First-principles data

formula  case  functional  remark  energy gain per atom on clustering of isolated adatoms (positive if clustering is favourable) [eV]  adatom detachment energy (one atom, final state an isolated adatom) [eV]
Sn_3 on single-layer WSe2  most stable configuration found, no reaction with the surface  rev-vdW-DF2  the same calculation in r2SCAN+rVV10 missed its lab check  1.21  1.84